Calculated properties

Compound	Space group	Case	Theory	Remark	Result
reaction Co(tmeda)* + O* → Co(CH3N(CH3)CH2CHN(CH3)CH3)* + OH* on Co(0001)	-	tmeda: tetramethylethylenediamine	RPBE//rev-vdW-DF2	-	reaction barrier referenced to the separately adsorbed reactants 1.98 eV
molybdenum silicide (Mo3Si)	Pm-3n	one P atom captured by the Si monovacancy, P neighboring 12 Mo, incl. Si vacancy formation, μ_P from PH3 with H2 as product, μ_Si from pure Si	PBEsol on rescaled r2SCAN geometries	not checked against measurements	solution energy without ZPE correction 0.44 eV; heat of solution with the ZPE correction calculated in r2SCAN 0.25 eV
reactant-side complex (gas-phase protolysis, WCl5 + H2O2 → W(OOH)Cl4 + HCl)	-	spin-1/2 state	ωB97M-V//ωB97X-D3(BJ)	not checked against measurements; strong spin-orbit coupling is left out	H − H(separated reactants) at 298 K -63.1 kJ/mol
BH3* → BH2* + H* on Mo(321) precovered with 3.0 (CH3)3CN/nm²	-	simulation cell of 1.67 nm² in the surface plane	RPBE//rev-vdW-DF2	the layer rearranges into a lower form than its reference; the layer has a lower arrangement that the search missed; counts from the reactant's rearranged layer; the search may have missed a lower arrangement of the layer	activation energy from the adsorbed reactant 0.02 eV; E_a,rev (from separately adsorbed products) 0.75 eV
monoclinic HfO2	-	calcium-vacancy pair (CaHf–VO), charge +1, spin 1/2, on the O site with 3 Hf at a mean 2.08 Å, about C1 symmetry, nucleus: Hf with 7 O at 2.02 to 2.24 Å, 2.12 Å from the atom with the most spin	HSE	this charge is never the stable one; the isotropic part lacks core polarization	isotropic component of the ¹⁷⁷Hf hyperfine tensor -18.4 MHz; axial part (A∥ − A_iso)/2 of the ¹⁷⁷Hf hyperfine tensor -0.62 MHz
low-cristobalite SiO2(101) carrying 4.9 single (Q³) SiOH groups per 100 Å²	-	reaction Zn-O-H* + AlMe3 → Zn-O-AlMe2* + CH4 (next cycle's ligand exchange; following O-H* + ZnMe2 → O-ZnMe* + CH4 and then O-ZnMe* + H2O → O-Zn(OH)* + CH4; the grafted Zn is bonded to one O and one OH of the surface), periodic cell with a 1.63 nm² cross section	r2SCAN+rVV10	-	calculated band gap of the thin slab before the reaction step (surface states included) 5.60 eV; calculated thin-slab band gap with surface states for the activated complex 4.71 eV; calculated thin-slab band gap including surface states after the reaction and removal of any gaseous product 4.56 eV
amorphous In-Ga oxide (In:Ga = 2:1)	-	O atom (bonded to 2 In and 1 Ga; 3.71 Å from the defect) at interstitial H (charge +1; as a hydroxyl; nearest metals In at 2.6 Å, Ga at 2.6 Å, In at 2.7 Å, In at 2.8 Å and In at 3.5 Å)	r²SCAN	such values missed their lab check; a learned potential made the glass	¹⁷O quadrupole coupling C_Q (eQV_zz/h) 5.79 MHz; quadrupole asymmetry parameter η 0.47
the gas-phase ligand exchange Ta(CH3)3Cl2 + Ga(CH3)3 → Ta(CH3)4Cl + Ga(CH3)2Cl	-	-	transition-state theory with Eckart tunneling on ωB97M-V//ωB97X-D3(BJ)	not checked against measurements; a lower saddle may exist	log10 P_rxn (per collision, T = 100 °C, high-pressure limit) -7.6; log10 P_rxn (per collision, T = 200 °C, high-pressure limit) -7.2; log10 P_rxn (per collision, T = 300 °C, high-pressure limit) -6.9; log10 P_rxn (per collision, T = 400 °C, high-pressure limit) -6.7
alpha-Al2O3	R-3c	Ca on Al's site next to Ga on Al's site, charge 0, spin 1/2, about C1 symmetry, nucleus: Ca with 6 O at 2.08 to 2.32 Å, part of the defect, 4.13 Å from the atom with the most spin	r2SCAN on HSE06 geometries	-	calcium-43 NQCC -4.83 MHz; Voronoi atomic spin population ρ 0.012 electrons
uncoated beta-Ga2O3(010)	-	ordered monolayer of the thiol C6H6S (R-SH → RS* + H*, R = phenyl, H* on a surface anion), Γ = 2.91 molecules nm⁻², 2/cell	optB88-vdW on rev-vdW-DF2 geometries	not checked against measurements; the uncoated surface has a lower, rebuilt form	reaction energy per molecule relative to the uncoated surface and gas-phase molecules (negative = favorable) -2.64 eV
reaction Ir(CH2CHCHCH2)(Cp)* → Ir(CH2CHCHCH2)* + (Cp)* on Ir(211) precovered with 7.7 O per nm²	-	simulation cell of 1.82 nm² in the surface plane	optB88-vdW//rev-vdW-DF2	the same calculation in rev-vdW-DF2 missed its lab check on clean surfaces' barriers; the barrier may be too high, as the path starts above the reactants' lowest state; DFT didn't follow the whole path	activation energy from the adsorbed reactant 1.99 eV; E_TS − E(gas-phase reactant) -0.37 eV
gaseous SiCl(OH)2	-	name: chlorodihydroxosilicon	G0W0@ωB97X-D3(BJ)//ωB97X-D3(BJ)	not checked against measurements	E_B of occupied level 1 (numbered from the HOMO, degenerate levels grouped) 8.9 eV; E_B of occupied level 2 (numbered from the HOMO, degenerate levels grouped) 12.1 eV; E_B of occupied level 3 (numbered from the HOMO, degenerate levels grouped) 12.1 eV; E_B of occupied level 4 (numbered from the HOMO, degenerate levels grouped) 12.9 eV; E_B of occupied level 5 (numbered from the HOMO, degenerate levels grouped) 13.2 eV; E_B of occupied level 6 (numbered from the HOMO, degenerate levels grouped) 13.2 eV
HfO4Si	I41/amd	palladium in an interstitial position (Pd(i))	DD-RSH-CAM	a lower state may be missing; a further charge may be stable; the carriers may be the host's own; a charge may not be stable; this method missed its lab check	lower end of the stable charge-state range -4 e
CSi	P63mc	In_Si at an a-type edge threading dislocation, 4H, Burgers vector b = 1/3⟨11-20⟩, dislocation line ∥ [0001], (1-100) glide plane, most stable core found, one defect every 10.1 Å along the dislocation	dielectric-dependent r2SCAN hybrid on r2SCAN geometries	the same calculation in r2SCAN missed its lab check in Si; may not be converged with the cell's size; a better reconstructed core would probably bind less	binding energy to the dislocation in charge state -1 (positive = attractive) 3.05 eV
the gas-phase abstraction Ru(cymene)(chd) + CH3 → Ru(cyclo[C(C(CH3)2)CHCHC(CH3)CHCH])(chd) + CH4	-	chd: 1,3-cyclohexadiene, cymene: p-cymene	PBE0-D3(BJ)//ωB97X-D3(BJ)	the same calculation in ωB97M-V missed its lab check on transition metals' reaction enthalpies	ΔH_rxn at 298 K -77.8 kJ/mol
indium zinc oxide (amorphous, 2 In per 1 Zn)	-	O atom (bonded to 3 In and 1 Zn; 2.87 Å from the defect) at an O vacancy holding one H (charge +1; as H on metal; the missing O was bonded to 3 In and 1 Zn; nearest metals In at 2.3 Å, In at 2.4 Å, In at 2.4 Å, Zn at 2.7 Å and In at 2.9 Å)	r²SCAN	such values missed their lab check; a learned potential made the glass; the structure isn't a minimum in HSE06; includes a lasting rearrangement of the glass	¹⁷O quadrupole coupling C_Q (eQV_zz/h) -3.16 MHz; quadrupole asymmetry parameter η 0.83
zirconium silicide (ZrSi2)	Cmcm	interstitial zinc diffusion, with b the longest axis and c the shortest	optB86b-vdW on r2SCAN geometries	not checked against measurements	migration barrier within the (010) plane 1.53 eV; upper bound on the migration barrier for three-dimensional diffusion 4.01 eV; formation energy of the highest transition state for Zn migration, referenced to bulk Zn 3.69 eV
calcium- and oxygen-doped cubic rocksalt Al0.75Sc0.25N (4.17% of cation sites and 4.17% of anion sites, respectively)	-	zero pressure, one Al34Sc12Ca2N46O2 SQS	HSE06 on r2SCAN+rVV10 geometries	not checked against measurements	VBO vs. wurtzite phase, anion-site alignment 0.67 eV; conduction band minimum relative to that of the wurtzite phase, anion-aligned -0.77 eV
magnesium zinc selenide (MgZn3Se4)	P-43m	silver incorporated on the zinc sublattice (AgZn), atomically ordered alloy	HSE	-	E_ZPL (electron capture, initial charge 0) 2.10 eV; reorganization energy for electron capture by the q = 0 defect 0.25 eV; ⟨ħω⟩ (e⁻ capture, initial q = 0) 25 meV; lower bound to the Huang-Rhys S factor for electron capture at a centre in charge state 0 10.0; classical barrier for nonradiative electron capture in the 0 charge state 3.47 eV; free-to-bound emission peak (radiative electron capture, initial q = 0) 1.85 eV
hafnium zirconium oxide (HfZrO4)	Pc	aluminum-tungsten pair (AlHf–WHf), polar orthorhombic phase, Hf and Zr in alternate (001) planes, charge -1, spin 1, about C1 symmetry, nucleus: O with 1 W at 2.09 Å, 2 Zr at 2.14 to 2.29 Å and 1 Hf at 2.25 Å, 2.09 Å from the atom with the most spin	HSE	the sign means little, as η is near 1	e²qQ/h for ¹⁷O 1.53 MHz; η 0.93
polar orthorhombic Pca21 phase of ZrO2 codoped with nitrogen on 1.56% and fluorine on 1.56% of the anion sites	-	zero stress, Zr32O62NF supercell, homogeneous polarization switching via the tetragonal phase	HSE06 on r2SCAN+rVV10 geometries	not checked against measurements	barrier height for polarization switching 42.7 meV per formula unit
magnesium oxide (MgO)	Fm-3m	gallium-hydrogen pair (Ga(Mg)–H(i)), charge -1, spin 1/2, about C3v symmetry, nucleus: Ga with 1 H at 1.61 Å, part of the defect and with the most spin	HSE	this charge is never the stable one; the isotropic part lacks core polarization	gallium-69 hyperfine parameter along the principal axis of weakest coupling 7462 MHz; ⁶⁹Ga principal hyperfine coupling constant (second largest in magnitude) 7462 MHz; largest-magnitude principal value of the ⁶⁹Ga hyperfine tensor 7516 MHz
monoclinic ZrO2(-111) hydroxylated to 4.5 bridged OH groups/nm²	-	C atom (bonded to H and 2 C; one of 4 alike) of intact adsorbed MgCp2, 0.75 nm⁻² coverage	PBEsol ΔSCF on r2SCAN+rVV10 geometries	not checked against measurements; partly dissociated, with a bond stretched by over 18%; a bond of the surface opens	C 1s binding energy minus that of C bonded to H, 2 C and Mg in gaseous MgCp2 -2.12 eV
one Mn atom dissolved in the fluorosilicate dielectric (SiOF) with 7% F	-	energetically preferred site of each cell, arithmetic mean over cells	DD-PBE0 on r2SCAN geometries	not checked against measurements; the glass is a bond-switching model	transition level ε(+/2+) measured from the VBM 6.02 eV; transition level ε(0/+) measured from the VBM 6.52 eV
indium phosphide (InP)	F-43m	interstitial Li at the In core of the 60° perfect dislocation, Burgers vector 1/2⟨110⟩, line along ⟨110⟩, glide plane (111), core structure: glide set, with a 5/7 ring and a single period, one defect per 16.7 Å of line	HSE06 on r2SCAN geometries	not checked against measurements	thermodynamically stable defect charge state at the core, midgap Fermi level 1 e; equilibrium charge state q in the bulk for E_F = E_VBM + E_g/2 1 e
H interstitial in 3:1:2 (In:Si:Zn) amorphous In-Si-Zn oxide	-	N = 145 atoms, sample 4	HSE06 (relaxed in HSE06)	a learned potential made the glass; not checked against measurements; the RPA puts such levels lower in energy	depth of the (+1/-1) level below the conduction band edge with each charge state at its most stable site and only the hydride counted at -1 -0.66 eV; trap depth below E_C of the (+1/-1) level, with the energetically preferred site taken for each charge -0.45 eV
Al(111) (clean surface)	-	ordered monolayer of the carboxylic acid C13H26O2 (R-COOH → RCOO* + ½ H2, R = dodecyl), Γ = 3.63 molecules nm⁻², 1/cell	optB88-vdW on rev-vdW-DF2 geometries	this kind of calculation missed its lab check; such changes were mostly too negative; noisy by about 0.05 eV; a thicker slab binds a little more weakly	Φ_coated − Φ_uncoated -1.45 eV
tin in place of an tantalum atom in amorphous Ta50Si20N30	-	site-averaged	PBEsol on r2SCAN geometries	not checked against measurements; a learned potential made the glass; sites were chosen for an easy hop of the host's atom	solute–vacancy binding energy for an adjacent Ta vacancy (positive = attraction) 0.57 eV
N-terminated ε-TaN(10-11) with one Ta atom 0.6 Å below the surface replaced by S	-	S moves off-site on relaxation	rev-vdW-DF2	metastable, as the impurity lies over 1 eV lower away from the site	z(S) − z(top atoms of clean surface) 0.66 angstrom; off-site relaxation distance of sulfur 1.85 angstrom; d_min(S–N) 1.74 angstrom; d_min(S–Ta) 2.51 angstrom; QTAIM charge of S -0.13 e; greatest distance moved by a host atom 0.25 angstrom
indium gallium oxide (amorphous, 1 In per 1 Ga)	-	O atom (bonded to 3 In at 2.03 to 2.10 Å), quenched structure 5, no defects	r2SCAN with semicore states	such values missed their lab check; a learned potential made the glass	¹⁷O quadrupole coupling C_Q (eQV_zz/h) 4.38 MHz
Cl diffusion along the coherent interface of Rh(111) with Ru(0001)	-	1:1 lattice match, 0° rotation, strains of -0.6% and -0.6% in Ru	r²SCAN	this method missed its lab check; an idealized interface	segregation energy relative to the most stable site in bulk Rh (negative = favourable) -0.12 eV
gaseous ReO2(OMe)	-	name: methoxodioxorhenium	G0W0@ωB97X-D3(BJ)//ωB97X-D3(BJ)	not checked against measurements	E_B of occupied level 7 (numbered from the HOMO, degenerate levels grouped) 14.8 eV; E_B of occupied level 8 (numbered from the HOMO, degenerate levels grouped) 15.1 eV; E_B of occupied level 9 (numbered from the HOMO, degenerate levels grouped) 17.0 eV; E_B of occupied level 10 (numbered from the HOMO, degenerate levels grouped) 17.1 eV; E_B of occupied level 11 (numbered from the HOMO, degenerate levels grouped) 17.9 eV; E_B of occupied level 12 (numbered from the HOMO, degenerate levels grouped) 23.7 eV